Computed values

Formula; System; Method; Remark; Result
amorphous Ga-Zn oxide (Ga:Zn = 1:2); "O atom (bonded to 2 Ga and 1 Zn; to 2 Ga and 2 Zn without the defect; 3.00 Å from the defect) at interstitial H (charge -1; as H on metal; nearest metals Zn at 1.6 Å, Zn at 2.0 Å, Zn at 2.4 Å, Ga at 2.5 Å and Ga at 2.9 Å)"; HSE06 on r2SCAN geometries; "such values missed their lab check; a learned potential made the glass; usually not the lowest form at this charge; includes a lasting rearrangement of the glass"; NQCC C_Q for ¹⁷O 5.20 MHz
a-In-Zn-O (cation ratio In:Zn = 1:1); "O atom (bonded to 3 In; 3.16 Å from the defect) at interstitial H (charge -1; as a hydroxyl; nearest metals Zn at 2.5 Å, Zn at 2.5 Å, In at 2.6 Å, In at 2.9 Å and In at 3.1 Å)"; LAK on r2SCAN geometries; "such values missed their lab check; a learned potential made the glass; it may ionize in a larger cell; metals trap two of the electrons, and in HSE06 such forms are almost never as stable as charge +1; includes a lasting rearrangement of the glass"; NQCC C_Q for ¹⁷O 4.24 MHz
a-In-Zn-O (cation ratio In:Zn = 1:5); "O atom (bonded to 4 Zn; 3.29 Å from the defect) at interstitial H (charge +1; as a hydroxyl; nearest metals Zn at 2.3 Å, Zn at 2.3 Å, Zn at 2.6 Å, Zn at 2.6 Å and Zn at 2.7 Å)"; LAK on r2SCAN geometries; "such values missed their lab check; a learned potential made the glass"; NQCC C_Q for ¹⁷O 3.96 MHz
non-crystalline In–Ga–Zn oxide with [In]:[Ga]:[Zn] = 1:4:1; O atom (bonded to 3 Ga at 1.83 to 2.11 Å), no defects, quench #6; HSE06 on r2SCAN geometries; "such values missed their lab check; a learned potential made the glass"; NQCC C_Q for ¹⁷O 4.24 MHz
amorphous In-Ga oxide (In:Ga = 1:5); "O atom (bonded to 3 Ga; 2.99 Å from the defect) at an O vacancy (charge 0; the missing O was bonded to 1 In and 2 Ga; nearest metals Ga at 1.3 Å, Ga at 1.4 Å, In at 2.6 Å, Ga at 3.3 Å and In at 3.7 Å)"; HSE06 on r2SCAN geometries; "such values missed their lab check; a learned potential made the glass"; NQCC C_Q for ¹⁷O 4.99 MHz
amorphous In2O3 (a-In2O3); "O atom (bonded to 4 In; 2.89 Å from the defect) at interstitial H (charge -1; as H on metal; nearest metals In at 1.9 Å, In at 2.8 Å, In at 2.8 Å, In at 3.1 Å and In at 3.5 Å)"; LAK on r2SCAN geometries; "such values missed their lab check; a learned potential made the glass; usually not the lowest form at this charge"; NQCC C_Q for ¹⁷O -1.30 MHz
amorphous In-Ga oxide (In:Ga = 3:1); "O atom (bonded to 4 In; 3.57 Å from the defect) at an O vacancy holding one H (charge +1; as H on metal; the missing O was bonded to 4 In; nearest metals In at 1.9 Å, In at 2.3 Å, In at 2.6 Å, In at 2.8 Å and In at 3.3 Å)"; HSE06 on r2SCAN geometries; "such values missed their lab check; a learned potential made the glass"; NQCC C_Q for ¹⁷O -2.85 MHz
a-In-Ga-O (cation ratio In:Ga = 2:1); O atom (bonded to 3 In and 1 Ga at 1.84 to 2.51 Å), no defects, quench #8; HSE06 on r2SCAN geometries; "such values missed their lab check; a learned potential made the glass"; NQCC C_Q for ¹⁷O -3.33 MHz
non-crystalline In–Ga–Zn oxide with [In]:[Ga]:[Zn] = 4:2:3; "O atom (bonded to 1 In, 1 Ga and 1 Zn; 2.69 Å from the defect) at interstitial H (charge -1; as H on metal; nearest metals Zn at 1.6 Å, In at 2.0 Å, Zn at 2.7 Å, Zn at 2.8 Å and Zn at 3.1 Å)"; r2SCAN meta-GGA; "such values missed their lab check; a learned potential made the glass; usually not the lowest form at this charge; includes a lasting rearrangement of the glass; the sign means little, as η is near 1"; "NQCC C_Q for ¹⁷O 4.47 MHz; EFG asymmetry parameter η 0.96"
non-crystalline In–Ga–Zn oxide with [In]:[Ga]:[Zn] = 2:1:2; "O atom (bonded to 3 In and 1 Ga; 3.80 Å from the defect) at an O vacancy (charge 0; the missing O was bonded to 2 In and 1 Ga; nearest metals In at 1.5 Å, In at 2.0 Å, Ga at 2.1 Å, Ga at 3.2 Å and Zn at 3.4 Å)"; LAK on r2SCAN geometries; "such values missed their lab check; a learned potential made the glass"; NQCC C_Q for ¹⁷O 1.37 MHz
a-In-Zn-O (cation ratio In:Zn = 1:3); O atom (bonded to 2 In and 2 Zn at 1.95 to 2.32 Å), no defects, quench #5; HSE06 on r2SCAN geometries; "such values missed their lab check; a learned potential made the glass"; NQCC C_Q for ¹⁷O 2.81 MHz
a-In-Ga-O (cation ratio In:Ga = 1:1); "O atom (of a hydroxyl; neighbours In at 2.11 Å (which has 5 O), In at 2.12 Å (6 O); H at 0.973 Å; 0.97 Å from the defect) at interstitial H (charge +1; as a hydroxyl; nearest metals In at 2.7 Å, In at 2.7 Å, In at 2.8 Å, Ga at 3.0 Å and Ga at 3.4 Å)"; LAK on r2SCAN geometries; "such values missed their lab check; a learned potential made the glass; the sign means little, as η is near 1"; "NQCC C_Q for ¹⁷O -5.74 MHz; EFG asymmetry parameter η 0.77"
non-crystalline In–Ga–Zn oxide with [In]:[Ga]:[Zn] = 1:3:6; "O atom (bonded to 1 Ga and 3 Zn; 2.93 Å from the defect) at interstitial H (charge -1; as H on metal; nearest metals Zn at 1.7 Å, Zn at 1.8 Å, Zn at 1.9 Å, Zn at 2.4 Å and Ga at 3.1 Å)"; r2SCAN meta-GGA; "such values missed their lab check; a learned potential made the glass; usually not the lowest form at this charge; includes a lasting rearrangement of the glass"; "NQCC C_Q for ¹⁷O 2.20 MHz; EFG asymmetry parameter η 0.66"
non-crystalline In–Ga–Zn oxide with [In]:[Ga]:[Zn] = 3:2:1; "O atom (bonded to 1 In, 2 Ga and 1 Zn; 3.38 Å from the defect) at an O vacancy holding one H (charge -1; as H on metal; the missing O was bonded to 2 In, 1 Ga and 1 Zn; nearest metals Ga at 1.6 Å, In at 2.1 Å, In at 2.2 Å, Zn at 2.9 Å and Zn at 3.0 Å)"; LAK on r2SCAN geometries; "such values missed their lab check; a learned potential made the glass; it may ionize in a larger cell; metals trap two of the electrons, and in HSE06 such forms are almost never as stable as charge +1; the sign means little, as η is near 1"; NQCC C_Q for ¹⁷O -1.24 MHz
a-Ga-Zn-O (cation ratio Ga:Zn = 1:1); "O atom (bonded to 2 Ga and 1 Zn; 3.04 Å from the defect) at interstitial H (charge -1; as H on metal; nearest metals Zn at 1.7 Å, Zn at 1.7 Å, Zn at 3.2 Å, Ga at 3.3 Å and Ga at 3.3 Å)"; HSE06 on r2SCAN geometries; "such values missed their lab check; a learned potential made the glass; usually not the lowest form at this charge"; NQCC C_Q for ¹⁷O 5.49 MHz
a-In-Ga-O (cation ratio In:Ga = 1:2); "O atom (bonded to 2 In and 1 Ga; 2.13 Å from the defect) at an O vacancy with two H 3.5 and 4.1 Å away (charge 0; as two H on metals; the missing O was bonded to 1 In and 2 Ga; the metals nearest to the vacant site are Ga at 2.0 Å, In at 2.0 Å, Ga at 2.3 Å, In at 3.0 Å and In at 3.5 Å)"; LAK on r2SCAN geometries; "such values missed their lab check; a learned potential made the glass"; NQCC C_Q for ¹⁷O 5.72 MHz
amorphous InGaZnO4 (a-InGaZnO4); "O atom (bonded to 2 Ga and 2 Zn; 3.35 Å from the defect) at an O vacancy with one H 2.7 Å away (charge -1; as H on metal; the missing O was bonded to 1 In and 3 Zn; the metals nearest to the vacant site are In at 1.4 Å, Zn at 2.2 Å, Zn at 2.4 Å, Zn at 3.0 Å and In at 3.2 Å)"; LAK on r2SCAN geometries; "such values missed their lab check; a learned potential made the glass; metals trap two of the electrons, and in HSE06 such forms are almost never as stable as charge +1; includes a lasting rearrangement of the glass; the sign means little, as η is near 1"; NQCC C_Q for ¹⁷O -4.10 MHz
non-crystalline In–Ga–Zn oxide with [In]:[Ga]:[Zn] = 1:1:4; O atom (bonded to 2 Ga and 1 Zn at 1.83 to 1.95 Å), no defects, quench #5; HSE06 on r2SCAN geometries; "such values missed their lab check; a learned potential made the glass; the sign means little, as η is near 1"; NQCC C_Q for ¹⁷O 3.94 MHz
non-crystalline In–Ga–Zn oxide with [In]:[Ga]:[Zn] = 5:1:6; "O atom (neighbours In at 2.03 Å (which has 5 O), In at 2.08 Å (3 O), In at 2.09 Å (5 O); 2.55 Å from the defect) at an O vacancy (charge 0; the missing O was bonded to 3 In; nearest metals In at 1.5 Å, In at 2.2 Å, In at 2.6 Å, In at 3.5 Å and Zn at 3.5 Å)"; LAK on r2SCAN geometries; "such values missed their lab check; a learned potential made the glass; includes a lasting rearrangement of the glass"; "NQCC C_Q for ¹⁷O 5.68 MHz; EFG asymmetry parameter η 0.38"
non-crystalline In–Ga–Zn oxide with [In]:[Ga]:[Zn] = 2:3:1; O atom (bonded to 1 In and 2 Ga at 1.86 to 2.11 Å), no defects, quench #7; r2SCAN meta-GGA; "such values missed their lab check; a learned potential made the glass"; "NQCC C_Q for ¹⁷O 4.01 MHz; EFG asymmetry parameter η 0.81"
amorphous Ga-Zn oxide (Ga:Zn = 2:1); "O atom (bonded to 2 Ga and 1 Zn; to 2 Ga without the defect; 3.61 Å from the defect) at an O vacancy holding two H (charge +2; as one H on metal and a hydroxyl; the missing O was bonded to 2 Ga and 1 Zn; nearest metals Ga at 1.8 Å, Ga at 1.9 Å, Zn at 3.2 Å, Ga at 3.4 Å and Ga at 3.5 Å)"; LAK on r2SCAN geometries; "such values missed their lab check; a learned potential made the glass"; NQCC C_Q for ¹⁷O 5.88 MHz
a-In-Zn-O (cation ratio In:Zn = 2:1); "O atom (bonded to 4 In; 3.09 Å from the defect) at interstitial H (charge +1; as a hydroxyl; nearest metals In at 2.6 Å, In at 2.6 Å, In at 2.7 Å, Zn at 2.8 Å and Zn at 2.9 Å)"; LAK on r2SCAN geometries; "such values missed their lab check; a learned potential made the glass"; NQCC C_Q for ¹⁷O 2.56 MHz
a-In-Zn-O (cation ratio In:Zn = 5:1); O atom (bonded to 2 In and 1 Zn at 1.85 to 2.15 Å), no defects, quench #4; r2SCAN meta-GGA; "such values missed their lab check; a learned potential made the glass"; "NQCC C_Q for ¹⁷O 3.57 MHz; EFG asymmetry parameter η 0.41"
amorphous In-Ga-Zn oxide (In:Ga:Zn = 10:1:1); "O atom (bonded to 4 In; 3.26 Å from the defect) at interstitial H (charge -1; as H on metal; nearest metals In at 1.8 Å, Zn at 2.7 Å, In at 2.9 Å, In at 3.3 Å and Ga at 3.3 Å)"; r2SCAN meta-GGA; "such values missed their lab check; a learned potential made the glass; the structure isn't a minimum in HSE06; usually not the lowest form at this charge"; "NQCC C_Q for ¹⁷O 2.30 MHz; EFG asymmetry parameter η 0.73"
amorphous Ga2O3 (a-Ga2O3); O atom (bonded to 3 Ga at 1.82 to 1.98 Å) (the lower in coupling of 2 such), no defects, quench #5; r2SCAN meta-GGA; "such values missed their lab check; a learned potential made the glass"; "NQCC C_Q for ¹⁷O 4.59 MHz; EFG asymmetry parameter η 0.63"
non-crystalline In–Ga–Zn oxide with [In]:[Ga]:[Zn] = 1:1:2; "O atom (bonded to 1 Ga and 3 Zn; 3.66 Å from the defect) at interstitial H (charge +1; as a hydroxyl; nearest metals Ga at 2.5 Å, In at 2.6 Å, In at 2.7 Å, Ga at 2.9 Å and Zn at 3.0 Å)"; LAK on r2SCAN geometries; "such values missed their lab check; a learned potential made the glass"; NQCC C_Q for ¹⁷O -2.62 MHz
a-In-Zn-O (cation ratio In:Zn = 1:2); O atom (bonded to 2 In and 1 Zn at 1.89 to 2.09 Å), no defects, quench #5; r2SCAN meta-GGA; "such values missed their lab check; a learned potential made the glass"; "NQCC C_Q for ¹⁷O 4.61 MHz; EFG asymmetry parameter η 0.19"
amorphous Ga-Zn oxide (Ga:Zn = 1:5); "O atom (bonded to 1 Ga and 3 Zn; 2.77 Å from the defect) at an O vacancy (charge 0; the missing O was bonded to 5 Zn; nearest metals Zn at 1.9 Å, Zn at 2.0 Å, Zn at 2.1 Å, Zn at 2.4 Å and Zn at 2.6 Å)"; r2SCAN meta-GGA; "such values missed their lab check; a learned potential made the glass"; "NQCC C_Q for ¹⁷O -3.41 MHz; EFG asymmetry parameter η 0.29"
amorphous In-Ga-Zn oxide (In:Ga:Zn = 2:1:3); "O atom (bonded to 1 In, 1 Ga and 2 Zn; 3.22 Å from the defect) at interstitial H (charge +1; as a hydroxyl; nearest metals Zn at 2.4 Å, Zn at 2.5 Å, In at 2.5 Å, Ga at 2.7 Å and In at 2.7 Å)"; r2SCAN meta-GGA; "such values missed their lab check; a learned potential made the glass; includes a lasting rearrangement of the glass"; "NQCC C_Q for ¹⁷O -2.69 MHz; EFG asymmetry parameter η 0.32"
non-crystalline In–Ga–Zn oxide with [In]:[Ga]:[Zn] = 1:2:1; "O atom (bonded to 1 In, 1 Ga and 1 Zn; 3.12 Å from the defect) at an O vacancy holding one H (charge -1; as H on metal; the missing O was bonded to 2 In and 1 Ga; nearest metals Zn at 1.6 Å, Ga at 1.7 Å, In at 2.3 Å, In at 2.5 Å and In at 3.7 Å)"; r2SCAN meta-GGA; "such values missed their lab check; a learned potential made the glass; metals trap two of the electrons, and in HSE06 such forms are almost never as stable as charge +1"; "NQCC C_Q for ¹⁷O 5.45 MHz; EFG asymmetry parameter η 0.10"
non-crystalline In–Ga–Zn oxide with [In]:[Ga]:[Zn] = 4:1:1; "O atom (bonded to 2 In and 2 Zn; 3.90 Å from the defect) at an O vacancy holding one H (charge -1; as H on metal; the missing O was bonded to 1 In and 2 Ga; nearest metals Ga at 1.6 Å, In at 1.7 Å, Ga at 2.1 Å, In at 3.5 Å and In at 3.6 Å)"; HSE06 on r2SCAN geometries; "such values missed their lab check; a learned potential made the glass; it may ionize in a larger cell; metals trap two of the electrons, and in HSE06 such forms are almost never as stable as charge +1; the sign means little, as η is near 1"; NQCC C_Q for ¹⁷O 1.45 MHz
non-crystalline In–Ga–Zn oxide with [In]:[Ga]:[Zn] = 3:1:1; "O atom (neighbours Zn at 1.94 Å (which has 3 O), Zn at 2.10 Å (4 O), In at 2.11 Å (5 O), In at 2.12 Å (5 O); 3.13 Å from the defect) at an O vacancy holding one H (charge +1; as H on metal; the missing O was bonded to 3 In and 1 Zn; nearest metals In at 2.1 Å, In at 2.2 Å, Zn at 2.6 Å, In at 2.7 Å and Zn at 2.9 Å)"; HSE06 on r2SCAN geometries; "such values missed their lab check; a learned potential made the glass"; "NQCC C_Q for ¹⁷O -2.32 MHz; EFG asymmetry parameter η 0.69"